Relaxed structures from a DFT study of Mn on Ir's site at the 1/2⟨110⟩ 60° dislocation in Ir (Fm-3m)

They can include metastable forms and reference structures, such as a clean host or a free molecule. Learned potentials proposed many of the starting structures, and made any amorphous part.

The defect in the dipole's cell (Ir629Mn, net moment 2 μB), relaxed in PBEsol with the first 420 atoms held:
630
Lattice="41.2196 0 -0.6772 1.2199 26.5685 0.7014 0 0 8.1259" pbc="T T T"
Ir 29.19 1.041 -0.292
Ir 24.336 1.26 -0.314
Ir 35.643 3.057 -0.193
Ir 30.854 3.17 -0.224
Ir 26.027 3.374 -0.24
Ir 32.51 5.323 -0.163
Ir 27.737 5.492 -0.171
Ir 22.82 5.698 -0.175
Ir 40.429 3.069 -0.131
Ir 37.247 5.254 -0.142
Ir 34.148 7.5 -0.118
Ir 38.822 7.468 -0.115
Ir 29.502 7.641 -0.119
Ir 24.94 7.872 -0.109
Ir 20.484 8.04 -0.073
Ir 31.114 9.81 -0.072
Ir 26.536 10.019 -0.053
Ir 16.011 7.983 0.024
Ir 21.998 10.23 -0.01
Ir 28.119 12.183 -0.007
Ir 23.564 12.403 0.025
Ir 17.475 10.246 0.074
Ir 19.005 12.484 0.07
Ir 25.146 14.57 0.064
Ir 15.953 14.682 0.139
Ir 20.551 14.695 0.09
Ir 26.728 16.74 0.107
Ir 22.118 16.889 0.12
Ir 12.946 10.178 0.213
Ir 14.444 12.432 0.158
Ir 11.351 14.57 0.23
Ir 28.342 18.902 0.157
Ir 23.715 19.074 0.159
Ir 25.382 21.24 0.206
Ir 11.497 7.925 0.259
Ir 9.859 12.287 0.304
Ir 27.056 23.379 0.269
Ir 28.732 25.497 0.338
Ir 23.893 25.694 0.313
Ir 8.376 9.992 0.387
Ir 2.274 7.549 0.544
Ir 6.922 7.704 0.468
Ir 3.997 3.19 0.607
Ir 0.762 5.301 0.563
Ir 5.506 5.436 0.586
Ir 7.292 1.122 0.678
Ir 8.803 3.365 0.669
Ir 10.305 5.602 0.677
Ir 12.145 1.304 0.775
Ir 17.028 1.386 0.948
Ir 13.699 3.519 0.879
Ir 21.9 1.357 1.022
Ir 18.641 3.585 1.041
Ir 31.609 0.943 1.074
Ir 26.766 1.15 1.052
Ir 33.252 3.097 1.143
Ir 28.447 3.265 1.122
Ir 23.597 3.489 1.104
Ir 15.245 5.711 1.092
Ir 38.034 3.048 1.187
Ir 34.88 5.274 1.2
Ir 39.614 5.263 1.228
Ir 30.131 5.398 1.186
Ir 25.317 5.599 1.183
Ir 20.22 5.746 1.175
Ir 36.484 7.469 1.239
Ir 41.159 7.496 1.235
Ir 31.819 7.558 1.235
Ir 27.206 7.746 1.238
Ir 18.258 8.008 1.315
Ir 22.705 7.995 1.259
Ir 28.818 9.905 1.289
Ir 24.265 10.141 1.319
Ir 30.401 12.073 1.334
Ir 19.733 10.259 1.379
Ir 25.842 12.299 1.363
Ir 21.284 12.469 1.398
Ir 27.432 14.466 1.405
Ir 22.851 14.649 1.43
Ir 6.988 25.452 1.382
Ir 13.752 7.978 1.495
Ir 15.216 10.219 1.49
Ir 16.726 12.467 1.462
Ir 13.652 14.636 1.533
Ir 18.251 14.704 1.465
Ir 24.428 16.827 1.468
Ir 15.171 16.891 1.512
Ir 19.802 16.921 1.481
Ir 12.038 19.034 1.535
Ir 26.037 19 1.513
Ir 16.707 19.131 1.51
Ir 21.382 19.122 1.511
Ir 13.537 21.285 1.504
Ir 18.272 21.353 1.531
Ir 10.291 23.387 1.456
Ir 15.081 23.522 1.514
Ir 11.82 25.629 1.454
Ir 12.154 12.372 1.579
Ir 9.054 14.484 1.645
Ir 10.546 16.768 1.584
Ir 27.77 21.151 1.564
Ir 23.007 21.306 1.554
Ir 29.471 23.274 1.63
Ir 24.653 23.467 1.613
Ir 19.867 23.557 1.579
Ir 16.652 25.742 1.564
Ir 21.483 25.749 1.647
Ir 9.222 7.81 1.74
Ir 10.664 10.097 1.656
Ir 7.565 12.187 1.735
Ir 26.309 25.604 1.682
Ir 6.079 9.893 1.807
Ir 1.602 3.119 1.934
Ir 3.131 5.362 1.928
Ir 4.603 7.618 1.871
Ir 4.875 1.031 1.997
Ir 6.399 3.274 1.99
Ir 7.892 5.521 1.958
Ir 9.719 1.218 2.072
Ir 11.224 3.461 2.081
Ir 14.583 1.353 2.225
Ir 19.468 1.397 2.347
Ir 16.165 3.555 2.34
Ir 12.782 5.647 2.277
Ir 29.19 1.041 2.416
Ir 24.336 1.26 2.395
Ir 21.138 3.581 2.435
Ir 35.643 3.057 2.515
Ir 30.854 3.17 2.485
Ir 26.027 3.374 2.469
Ir 32.51 5.323 2.546
Ir 27.737 5.492 2.538
Ir 17.706 5.741 2.507
Ir 22.82 5.698 2.534
Ir 40.429 3.069 2.577
Ir 37.247 5.254 2.567
Ir 34.148 7.5 2.59
Ir 38.822 7.468 2.594
Ir 29.502 7.641 2.589
Ir 24.94 7.872 2.6
Ir 20.484 8.04 2.636
Ir 31.114 9.81 2.636
Ir 16.011 7.983 2.732
Ir 26.536 10.019 2.656
Ir 21.998 10.23 2.698
Ir 28.119 12.183 2.702
Ir 23.564 12.403 2.733
Ir 17.475 10.246 2.783
Ir 19.005 12.484 2.778
Ir 25.146 14.57 2.772
Ir 15.953 14.682 2.848
Ir 20.551 14.695 2.799
Ir 26.728 16.74 2.816
Ir 17.486 16.921 2.847
Ir 22.118 16.889 2.828
Ir 11.166 21.22 2.848
Ir 12.688 23.464 2.837
Ir 9.407 25.544 2.772
Ir 12.946 10.178 2.922
Ir 14.444 12.432 2.867
Ir 11.351 14.57 2.938
Ir 12.857 16.839 2.896
Ir 28.342 18.902 2.866
Ir 9.711 18.96 2.923
Ir 14.371 19.093 2.871
Ir 19.045 19.142 2.863
Ir 23.715 19.074 2.867
Ir 25.382 21.24 2.915
Ir 15.905 21.333 2.87
Ir 20.639 21.343 2.898
Ir 17.475 23.554 2.904
Ir 14.233 25.7 2.857
Ir 11.497 7.925 2.968
Ir 9.859 12.287 3.013
Ir 27.056 23.379 2.977
Ir 22.258 23.529 2.953
Ir 28.732 25.497 3.046
Ir 23.893 25.694 3.022
Ir 19.07 25.762 2.969
Ir 8.376 9.992 3.096
Ir 6.922 7.704 3.177
Ir 3.997 3.19 3.316
Ir 0.762 5.301 3.272
Ir 5.506 5.436 3.295
Ir 2.274 7.549 3.253
Ir 7.292 1.122 3.386
Ir 8.803 3.365 3.377
Ir 10.305 5.602 3.386
Ir 12.145 1.304 3.484
Ir 13.699 3.519 3.587
Ir 17.028 1.386 3.657
Ir 21.9 1.357 3.731
Ir 18.641 3.585 3.749
Ir 31.609 0.943 3.783
Ir 26.766 1.15 3.761
Ir 28.447 3.265 3.831
Ir 23.597 3.489 3.813
Ir 15.245 5.711 3.801
Ir 38.034 3.048 3.895
Ir 33.252 3.097 3.852
Ir 34.88 5.274 3.908
Ir 39.614 5.263 3.937
Ir 30.131 5.398 3.894
Ir 25.317 5.599 3.892
Ir 20.22 5.746 3.883
Ir 36.484 7.469 3.947
Ir 41.159 7.496 3.944
Ir 31.819 7.558 3.943
Ir 27.206 7.746 3.947
Ir 18.258 8.008 4.023
Ir 22.705 7.995 3.968
Ir 28.818 9.905 3.998
Ir 24.265 10.141 4.028
Ir 30.401 12.073 4.043
Ir 19.733 10.259 4.088
Ir 25.842 12.299 4.071
Ir 21.284 12.469 4.106
Ir 27.432 14.466 4.114
Ir 22.851 14.649 4.139
Ir 6.988 25.452 4.091
Ir 13.752 7.978 4.203
Ir 15.216 10.219 4.199
Ir 16.726 12.467 4.17
Ir 13.652 14.636 4.241
Ir 18.251 14.704 4.174
Ir 24.428 16.827 4.177
Ir 15.171 16.891 4.221
Ir 19.802 16.921 4.19
Ir 12.038 19.034 4.244
Ir 26.037 19 4.222
Ir 16.707 19.132 4.218
Ir 21.382 19.122 4.219
Ir 13.537 21.285 4.213
Ir 18.272 21.353 4.239
Ir 10.291 23.387 4.164
Ir 15.081 23.522 4.222
Ir 11.82 25.629 4.163
Ir 12.154 12.372 4.288
Ir 10.546 16.768 4.292
Ir 27.77 21.151 4.273
Ir 23.007 21.306 4.263
Ir 29.471 23.274 4.339
Ir 24.653 23.467 4.322
Ir 19.867 23.557 4.287
Ir 16.652 25.742 4.273
Ir 9.222 7.81 4.449
Ir 10.664 10.097 4.365
Ir 7.565 12.187 4.444
Ir 9.054 14.484 4.353
Ir 26.309 25.604 4.39
Ir 21.483 25.749 4.355
Ir 6.079 9.893 4.516
Ir 1.602 3.119 4.642
Ir 3.131 5.362 4.637
Ir 4.603 7.618 4.579
Ir 4.875 1.031 4.705
Ir 6.399 3.274 4.699
Ir 7.892 5.521 4.667
Ir 9.719 1.218 4.78
Ir 11.224 3.461 4.79
Ir 14.583 1.353 4.933
Ir 16.165 3.555 5.048
Ir 12.782 5.647 4.985
Ir 29.19 1.041 5.125
Ir 24.336 1.26 5.103
Ir 19.468 1.397 5.056
Ir 21.138 3.581 5.144
Ir 35.643 3.057 5.224
Ir 30.854 3.17 5.194
Ir 26.027 3.374 5.178
Ir 27.737 5.492 5.246
Ir 17.706 5.741 5.216
Ir 22.82 5.698 5.243
Ir 40.429 3.069 5.286
Ir 32.51 5.323 5.254
Ir 37.247 5.254 5.275
Ir 34.148 7.5 5.299
Ir 38.822 7.468 5.302
Ir 29.502 7.641 5.298
Ir 24.94 7.872 5.308
Ir 20.484 8.04 5.344
Ir 31.114 9.81 5.345
Ir 16.011 7.983 5.441
Ir 26.536 10.019 5.365
Ir 21.998 10.23 5.407
Ir 28.119 12.183 5.411
Ir 23.564 12.403 5.442
Ir 17.475 10.246 5.492
Ir 19.005 12.484 5.487
Ir 25.146 14.57 5.481
Ir 20.551 14.695 5.508
Ir 26.728 16.74 5.525
Ir 22.118 16.889 5.537
Ir 12.688 23.464 5.546
Ir 9.407 25.544 5.481
Ir 12.946 10.178 5.63
Ir 14.444 12.432 5.576
Ir 11.351 14.57 5.647
Ir 15.953 14.682 5.556
Ir 12.857 16.839 5.605
Ir 17.486 16.921 5.556
Ir 28.342 18.902 5.574
Ir 9.711 18.96 5.631
Ir 14.371 19.093 5.58
Ir 19.045 19.142 5.572
Ir 23.715 19.074 5.576
Ir 11.166 21.22 5.557
Ir 25.382 21.24 5.623
Ir 15.905 21.333 5.579
Ir 20.639 21.343 5.607
Ir 17.475 23.554 5.613
Ir 14.233 25.7 5.565
Ir 11.497 7.925 5.676
Ir 9.859 12.287 5.722
Ir 27.056 23.379 5.686
Ir 22.258 23.529 5.662
Ir 23.893 25.694 5.73
Ir 19.07 25.762 5.678
Ir 8.376 9.992 5.804
Ir 28.732 25.497 5.755
Ir 6.922 7.704 5.885
Ir 3.997 3.19 6.024
Ir 0.762 5.301 5.981
Ir 5.506 5.436 6.003
Ir 2.274 7.549 5.961
Ir 7.292 1.122 6.095
Ir 8.803 3.365 6.086
Ir 10.305 5.602 6.094
Ir 12.145 1.304 6.192
Ir 13.699 3.519 6.296
Ir 17.028 1.386 6.366
Ir 21.9 1.357 6.439
Ir 31.609 0.943 6.492
Ir 26.766 1.15 6.47
Ir 28.447 3.265 6.539
Ir 23.597 3.489 6.521
Ir 18.641 3.585 6.458
Ir 15.245 5.711 6.509
Ir 38.034 3.048 6.604
Ir 33.252 3.097 6.561
Ir 34.88 5.274 6.617
Ir 39.614 5.263 6.645
Ir 30.131 5.398 6.603
Ir 25.317 5.599 6.6
Ir 20.22 5.746 6.592
Ir 36.484 7.469 6.656
Ir 41.159 7.496 6.652
Ir 31.819 7.558 6.652
Ir 27.206 7.746 6.655
Ir 18.258 8.008 6.732
Ir 22.705 7.995 6.677
Ir 28.818 9.905 6.707
Ir 24.265 10.141 6.737
Ir 19.733 10.259 6.796
Ir 30.401 12.073 6.752
Ir 25.842 12.299 6.78
Ir 21.284 12.469 6.815
Ir 27.432 14.466 6.823
Ir 22.851 14.649 6.848
Ir 6.988 25.452 6.799
Ir 13.752 7.978 6.912
Ir 15.216 10.219 6.908
Ir 16.726 12.467 6.879
Ir 18.251 14.704 6.882
Ir 24.428 16.827 6.886
Ir 15.171 16.891 6.929
Ir 19.802 16.921 6.899
Ir 26.037 19 6.931
Ir 16.707 19.132 6.927
Ir 21.382 19.122 6.928
Ir 13.537 21.285 6.922
Ir 18.272 21.353 6.948
Ir 10.291 23.387 6.873
Ir 15.081 23.522 6.931
Ir 11.82 25.629 6.871
Ir 12.154 12.372 6.997
Ir 13.652 14.636 6.95
Ir 10.546 16.768 7.001
Ir 12.038 19.034 6.952
Ir 27.77 21.151 6.981
Ir 23.007 21.306 6.971
Ir 29.471 23.274 7.048
Ir 24.653 23.467 7.03
Ir 19.867 23.557 6.996
Ir 16.652 25.742 6.982
Ir 10.664 10.097 7.074
Ir 9.054 14.484 7.062
Ir 26.309 25.604 7.099
Ir 21.483 25.749 7.064
Ir 9.222 7.81 7.158
Ir 6.079 9.893 7.224
Ir 7.565 12.187 7.153
Ir 3.131 5.362 7.346
Ir 4.603 7.618 7.288
Ir 4.875 1.031 7.414
Ir 1.602 3.119 7.351
Ir 6.399 3.274 7.407
Ir 7.892 5.521 7.376
Ir 9.719 1.218 7.489
Ir 11.224 3.461 7.498
Ir 14.583 1.353 7.642
Ir 12.782 5.647 7.694
Ir 19.468 1.397 7.765
Ir 16.165 3.555 7.757
Ir 21.138 3.581 7.852
Ir 17.706 5.741 7.925
Ir 9.407 25.544 8.19
Ir 12.857 16.839 8.313
Ir 17.486 16.921 8.265
Ir 9.711 18.96 8.34
Ir 14.371 19.093 8.289
Ir 19.045 19.142 8.28
Ir 11.166 21.22 8.266
Ir 15.905 21.333 8.287
Ir 20.639 21.343 8.316
Ir 12.688 23.464 8.254
Ir 17.475 23.554 8.321
Ir 14.233 25.7 8.274
Ir 22.258 23.529 8.371
Ir 19.07 25.762 8.387
Ir 34.021 0.872 -0.261
Ir 38.847 0.854 -0.192
Ir 35.734 9.694 -0.085
Ir 40.366 9.701 -0.111
Ir 37.293 11.901 -0.064
Ir 38.827 14.133 -0.054
Ir 40.336 16.392 -0.069
Ir 32.693 11.985 -0.032
Ir 34.268 14.16 0.003
Ir 29.711 14.353 0.037
Ir 35.83 16.356 0.033
Ir 41.783 18.625 -0.036
Ir 31.293 16.513 0.082
Ir 37.352 18.573 0.123
Ir 32.872 18.653 0.142
Ir 35.214 20.877 0.218
Ir 30.177 21.049 0.211
Ir 40.218 20.836 0.282
Ir 36.832 23.013 0.337
Ir 31.897 23.161 0.285
Ir 5.27 12.092 0.446
Ir 6.759 14.386 0.359
Ir 3.66 16.479 0.442
Ir 38.462 25.209 0.428
Ir 33.594 25.283 0.364
Ir 3.773 9.812 0.503
Ir 2.17 14.213 0.514
Ir 41.766 23.064 0.461
Ir 2.46 0.946 0.604
Ir 0.671 11.951 0.553
Ir 36.432 0.845 1.12
Ir 33.421 9.739 1.276
Ir 38.051 9.682 1.259
Ir 34.994 11.929 1.309
Ir 39.591 11.915 1.265
Ir 36.546 14.119 1.334
Ir 41.104 14.163 1.252
Ir 38.095 16.353 1.34
Ir 2.127 25.271 1.275
Ir 31.988 14.241 1.376
Ir 33.563 16.407 1.415
Mn 39.55 18.626 1.395
Ir 3.978 20.981 1.359
Ir 5.481 23.21 1.393
Ir 29.017 16.633 1.452
Ir 35.101 18.578 1.476
Ir 30.624 18.786 1.506
Ir 8.789 21.141 1.483
Ir 7.395 18.87 1.624
Ir 37.763 20.844 1.583
Ir 32.636 20.942 1.567
Ir 5.947 16.58 1.708
Ir 39.314 23.024 1.737
Ir 34.34 23.054 1.656
Ir 36.027 25.217 1.744
Ir 31.159 25.387 1.703
Ir 4.465 14.289 1.792
Ir 2.831 18.652 1.844
Ir 40.902 25.237 1.842
Ir 0.047 0.884 1.905
Ir 1.461 9.746 1.895
Ir 2.971 12.013 1.859
Ir 1.377 16.413 1.885
Ir 34.021 0.873 2.447
Ir 1.472 20.93 2.416
Ir 38.847 0.853 2.517
Ir 35.734 9.694 2.624
Ir 40.366 9.702 2.598
Ir 37.292 11.899 2.646
Ir 40.331 16.391 2.623
Ir 41.764 18.623 2.621
Ir 32.693 11.984 2.676
Ir 38.827 14.133 2.654
Ir 34.267 14.159 2.713
Ir 29.711 14.352 2.746
Ir 35.829 16.354 2.736
Ir 3.047 23.109 2.673
Ir 4.558 25.355 2.695
Ir 31.293 16.513 2.791
Ir 37.341 18.568 2.783
Ir 32.871 18.652 2.848
Ir 6.397 21.056 2.812
Ir 7.888 23.302 2.782
Ir 35.21 20.876 2.926
Ir 30.176 21.049 2.919
Ir 8.242 16.681 2.992
Ir 40.242 20.866 2.977
Ir 36.833 23.01 3.048
Ir 31.897 23.161 2.994
Ir 6.759 14.386 3.068
Ir 5.099 18.758 3.073
Ir 38.462 25.209 3.135
Ir 33.594 25.283 3.073
Ir 3.773 9.812 3.211
Ir 5.27 12.091 3.155
Ir 2.17 14.214 3.224
Ir 3.659 16.48 3.151
Ir 41.775 23.072 3.166
Ir 2.461 0.948 3.313
Ir 0.671 11.953 3.259
Ir 36.433 0.842 3.829
Ir 33.42 9.738 3.985
Ir 38.051 9.682 3.968
Ir 34.992 11.925 4.018
Ir 39.59 11.91 3.974
Ir 36.548 14.123 4.042
Ir 41.105 14.157 3.963
Ir 38.089 16.351 4.045
Ir 2.131 25.274 3.983
Ir 31.988 14.241 4.084
Ir 33.563 16.405 4.123
Ir 39.549 18.608 4.082
Ir 3.978 20.983 4.068
Ir 5.482 23.21 4.102
Ir 29.017 16.634 4.16
Ir 35.099 18.577 4.183
Ir 30.627 18.787 4.217
Ir 8.788 21.141 4.192
Ir 7.394 18.869 4.333
Ir 37.773 20.844 4.287
Ir 32.631 20.94 4.276
Ir 5.947 16.58 4.416
Ir 39.312 23.032 4.447
Ir 34.338 23.053 4.365
Ir 31.159 25.387 4.411
Ir 4.465 14.289 4.5
Ir 2.826 18.657 4.547
Ir 36.027 25.216 4.453
Ir 0.048 0.884 4.614
Ir 1.461 9.749 4.605
Ir 2.972 12.012 4.567
Ir 1.375 16.419 4.593
Ir 40.904 25.239 4.551
Ir 1.469 20.938 5.123
Ir 34.021 0.872 5.156
Ir 38.848 0.853 5.226
Ir 35.734 9.693 5.332
Ir 40.367 9.7 5.307
Ir 40.341 16.381 5.344
Ir 37.292 11.902 5.354
Ir 32.693 11.984 5.385
Ir 38.827 14.13 5.364
Ir 34.268 14.159 5.421
Ir 35.828 16.356 5.448
Ir 41.8 18.632 5.36
Ir 3.046 23.111 5.381
Ir 4.558 25.355 5.404
Ir 29.711 14.353 5.454
Ir 31.294 16.514 5.5
Ir 37.32 18.573 5.507
Ir 6.395 21.055 5.521
Ir 7.887 23.301 5.491
Ir 32.88 18.653 5.558
Ir 35.208 20.874 5.634
Ir 30.175 21.049 5.628
Ir 8.241 16.681 5.701
Ir 40.235 20.876 5.689
Ir 31.897 23.161 5.702
Ir 6.76 14.386 5.776
Ir 5.091 18.758 5.781
Ir 36.829 23.008 5.755
Ir 38.461 25.208 5.845
Ir 33.593 25.282 5.781
Ir 3.774 9.812 5.92
Ir 5.27 12.091 5.864
Ir 2.172 14.216 5.93
Ir 3.66 16.479 5.856
Ir 41.774 23.071 5.878
Ir 2.461 0.948 6.022
Ir 0.669 11.959 5.968
Ir 36.432 0.844 6.537
Ir 33.421 9.739 6.693
Ir 38.05 9.681 6.677
Ir 34.992 11.925 6.726
Ir 39.59 11.91 6.683
Ir 41.106 14.154 6.667
Ir 2.13 25.274 6.693
Ir 36.548 14.125 6.753
Ir 31.988 14.241 6.793
Ir 33.563 16.406 6.833
Ir 38.09 16.358 6.76
Ir 39.544 18.626 6.837
Ir 3.975 20.983 6.776
Ir 5.481 23.21 6.811
Ir 29.017 16.633 6.869
Ir 35.103 18.578 6.9
Ir 30.626 18.786 6.923
Ir 8.789 21.141 6.9
Ir 7.391 18.87 7.039
Ir 37.767 20.846 7.003
Ir 32.634 20.941 6.983
Ir 5.947 16.58 7.124
Ir 34.34 23.054 7.074
Ir 31.159 25.387 7.12
Ir 4.465 14.289 7.209
Ir 39.314 23.033 7.161
Ir 36.027 25.217 7.161
Ir 0.047 0.884 7.323
Ir 1.461 9.749 7.311
Ir 2.972 12.013 7.276
Ir 1.38 16.415 7.301
Ir 2.837 18.651 7.261
Ir 40.904 25.237 7.26
Ir 1.459 20.927 7.828
Ir 3.039 23.106 8.09
Ir 4.556 25.353 8.112
Ir 6.397 21.056 8.229
Ir 7.888 23.302 8.199
Ir 8.241 16.681 8.409
Ir 5.1 18.757 8.492
